First-principles data

| Compound | Case | Functional | Lowest zone-center optical phonon frequency (negative if imaginary) [cm^-1] |
|---|---|---|---|
| gamma′-tetracobalt nitride | +1% [111] uniaxial strain | PET-OMat-S (machine-learned potential) | 104.2 |